DFT results

Within the study of a defect (r2SCAN+rVV10, against HSE06's band edges), Mo at the As position (Mo_As) in monoclinic AsS2 in P2_1 is found to have a defect formation energy E_f (EF at midgap, most favorable chemical potentials) of 2.69 eV.
Within the study of a defect (r2SCAN, against HSE06's band edges), Ru on P's site in Cu3PSe2S2 in Pmn21 is found to have a defect formation energy E_f (EF at midgap, most favorable chemical potentials) of 1.24 eV.
Within the study of a defect (r2SCAN, against HSE06's band edges), Ni on Ta's site in ferroelectric LiTaO3 in R3c is found to have a defect formation energy E_f (EF at midgap, most favorable chemical potentials) of 1.63 eV.
Within the study of a defect (r2SCAN, against HSE06's band edges), Br at an interstitial site (Br_i) in monoclinic GaCuOS in P2_1/c is found to have a defect formation energy E_f (EF at midgap, most favorable chemical potentials) of 1.93 eV and an interstitial formation energy at mid-gap (elemental reference) of 0.85 eV.
Interstitial Fe in PtSi64 in R-3m was studied in the study of a defect (r2SCAN, against HSE06's band edges), where its defect formation energy E_f (EF at midgap, most favorable chemical potentials) equals 2.07 eV and its interstitial formation energy at mid-gap (elemental reference) equals 1.21 eV.
Cl at an interstitial site (Cl_i) in monoclinic MoZrO5 in C2/c was studied in the study of a defect (r2SCAN, against HSE06's band edges), where its defect formation energy E_f (EF at midgap, most favorable chemical potentials) equals 1.65 eV and its interstitial formation energy at mid-gap (elemental reference) equals 0.45 eV.
Within the study of a defect (r2SCAN, against HSE06's band edges), Li at an interstitial site (Li_i) in tetragonal Hf3GeO8 in I-42m is found to have a defect formation energy E_f (EF at midgap, most favorable chemical potentials) of 1.62 eV and an E_f(Li_i) at EF = E_VBM + Eg/2 with μ_Li at its elemental value of -0.59 eV.
Within the study of a defect (r2SCAN+rVV10, against HSE06's band edges), S at an interstitial site (S_i) in orthorhombic AgSbSe in Pnma is found to have a defect formation energy E_f (EF at midgap, most favorable chemical potentials) of 1.38 eV and an interstitial formation energy at mid-gap (elemental reference) of 0.85 eV.
Within the study of a defect (r2SCAN, against HSE06's band edges), Co at the Ga position (Co_Ga) in triclinic GaZn3AgS5 in P1 is found to have a defect formation energy E_f (EF at midgap, most favorable chemical potentials) of 0.35 eV.
Within the study of a defect (r2SCAN+rVV10, against HSE06's band edges), interstitial P in In7AlSb8 in F-43m is found to have a defect formation energy E_f (EF at midgap, most favorable chemical potentials) of 3.53 eV and an interstitial formation energy at mid-gap (elemental reference) of 2.56 eV.
Within the study of a defect (r2SCAN+rVV10, against HSE06's band edges), interstitial Ga (Ga_i) in tetragonal GaGe2Sb in I-42d is found to have a defect formation energy E_f (EF at midgap, most favorable chemical potentials) of 1.99 eV and an interstitial formation energy at mid-gap (elemental reference) of 1.99 eV.
Within the study of a defect (r2SCAN+rVV10, against HSE06's band edges), Hf at the W position (Hf_W) in tungstenite (WS2) in P6_3/mmc is found to have a defect formation energy E_f (EF at midgap, most favorable chemical potentials) of 1.16 eV.